Simulation summary

Q: What does r²SCAN give for GaP$_{3}$O$_{9}$ (P2$_{1}$/c, no. 14) (T = 600 K)?
A: The frequency below which heat is carried in 100 nm grains (50%) is 75 cm-1 and the frequency below which heat is carried in 100 nm grains (90%) is 319 cm-1.

Task: estimate the r²SCAN result for Y2Mo4O15 (P21/c) (at 300 K).
Answer: frequency below which heat is carried in 100 nm grains (90%) 208 cm-1

Task: estimate the r²SCAN result for TiGeO$_{4}$ (P2$_{1}$/c, no. 14) (T = 300 K).
Answer: frequency below which heat is carried in 100 nm grains (50%) 161 cm-1 and frequency below which heat is carried in 100 nm grains (90%) 336 cm-1

Task: estimate the r²SCAN result for Ho$_{3}$Ga$_{5}$O$_{12}$ (Ia$\bar{3}$d, no. 230) (T = 300 K).
Answer: frequency below which heat is carried in 100 nm grains (50%) 56 cm-1 and frequency below which heat is carried in 100 nm grains (90%) 172 cm-1

Task: estimate the r²SCAN result for AgH3C5O3S (P-1) (at 300 K).
Answer: frequency below which heat is carried in 100 nm grains (90%) 113 cm-1

Task: estimate the r2SCAN+U result for Ca$_{3}$Ge$_{3}$Mo$_{2}$O$_{12}$ (Ia$\bar{3}$d, no. 230) (T = 600 K).
Answer: frequency below which heat is carried in 100 nm grains (50%) 82 cm-1 and frequency below which heat is carried in 100 nm grains (90%) 195 cm-1

Task: estimate the r²SCAN result for In$_{2}$(CN$_{2}$)$_{3}$ (R$\bar{3}$c, no. 167) (T = 300 K).
Answer: frequency below which heat is carried in 100 nm grains (50%) 71 cm-1 and frequency below which heat is carried in 100 nm grains (90%) 239 cm-1

Task: estimate the r2SCAN+rVV10 result for CsPO$_{2}$S (P$\bar{1}$, no. 2) (T = 300 K).
Answer: frequency below which heat is carried in 100 nm grains (90%) 423 cm-1

Task: estimate the r²SCAN result for tetragonal Ni2W(CN)8 (#140) (for T = 300 K).
Answer: frequency below which heat is carried in 100 nm grains (50%) 74 cm-1 and frequency below which heat is carried in 100 nm grains (90%) 308 cm-1

Task: estimate the r²SCAN result for ZnSeO$_{4}$·H$_{2}$O (C2/c, no. 15) (T = 300 K).
Answer: frequency below which heat is carried in 100 nm grains (90%) 171 cm-1

Task: estimate the r2SCAN+U result for cubic TbCu3Fe4O12 (#204) (for T = 600 K).
Answer: frequency below which heat is carried in 100 nm grains (50%) 115 cm-1 and frequency below which heat is carried in 100 nm grains (90%) 496 cm-1

Task: estimate the r²SCAN result for Mg$_{3}$As$_{2}$ (Ia$\bar{3}$, no. 206) (T = 300 K).
Answer: frequency below which heat is carried in 100 nm grains (50%) 55 cm-1 and frequency below which heat is carried in 100 nm grains (90%) 123 cm-1

Q: What does r²SCAN give for Sr$_{6}$Al$_{7}$O$_{16}$ (I$\bar{4}$3d, no. 220) (T = 300 K)?
A: The frequency below which heat is carried in 100 nm grains (50%) is 51 cm-1 and the frequency below which heat is carried in 100 nm grains (90%) is 147 cm-1.

Task: estimate the r2SCAN+rVV10 result for α-HIO$_{3}$ (T = 300 K).
Answer: frequency below which heat is carried in 100 nm grains (90%) 205 cm-1

Q: What does r2SCAN+U give for AgFe3(SO4)2(OH)6 (R-3m) (at 300 K)?
A: The frequency below which heat is carried in 100 nm grains (50%) is 93 cm-1 and the frequency below which heat is carried in 100 nm grains (90%) is 375 cm-1.

Q: What does r2SCAN+U give for quadruple perovskite YCu$_{3}$Fe$_{4}$O$_{12}$ (Im$\bar{3}$, no. 204) (T = 300 K)?
A: The frequency below which heat is carried in 100 nm grains (50%) is 102 cm-1 and the frequency below which heat is carried in 100 nm grains (90%) is 308 cm-1.

Task: estimate the r2SCAN+U result for quadruple perovskite CaCu$_{3}$Mn$_{4}$O$_{12}$ (T = 300 K).
Answer: frequency below which heat is carried in 100 nm grains (50%) 122 cm-1 and frequency below which heat is carried in 100 nm grains (90%) 301 cm-1

Task: estimate the r2SCAN+rVV10 result for Tm(OH)$_{2}$Cl (P2$_{1}$/m, no. 11) (T = 300 K).
Answer: frequency below which heat is carried in 100 nm grains (90%) 201 cm-1

Task: estimate the r²SCAN result for Ca$_{11}$(CN$_{2}$)$_{2}$N$_{6}$ (P4$_{2}$/mnm, no. 136) (T = 300 K).
Answer: frequency below which heat is carried in 100 nm grains (50%) 157 cm-1

Q: What does r²SCAN give for Ba(N$_{3}$)Cl (P2$_{1}$/m, no. 11) (T = 300 K)?
A: The frequency below which heat is carried in 100 nm grains (90%) is 142 cm-1.

Q: What does r²SCAN give for RbBO2 (R-3c) (at 300 K)?
A: The frequency below which heat is carried in 100 nm grains (50%) is 42 cm-1 and the frequency below which heat is carried in 100 nm grains (90%) is 115 cm-1.

Task: estimate the r2SCAN+rVV10 result for Nd$_{3}$Au$_{3}$Sb$_{4}$ (I$\bar{4}$3d, no. 220) (T = 300 K).
Answer: frequency below which heat is carried in 100 nm grains (50%) 35 cm-1 and frequency below which heat is carried in 100 nm grains (90%) 95 cm-1

Q: What does r²SCAN give for RbInP$_{2}$O$_{7}$ (P2$_{1}$/c, no. 14) (T = 300 K)?
A: The frequency below which heat is carried in 100 nm grains (90%) is 267 cm-1.

Task: estimate the r²SCAN result for gamma-CaSO$_{4}$ (P6$_{4}$22, no. 181) (T = 300 K).
Answer: frequency below which heat is carried in 100 nm grains (50%) 72 cm-1